## triclinic Ti₂NiAl₉ [P-1, #2]
BEEF-vdW results
remark: doubtful: the cell and its end members may not have kept one structure
energy of mixing ΔE_mix (reference states: NiAl₃ and TiAl₃, both in space group C2/m): 103.7 meV atom⁻¹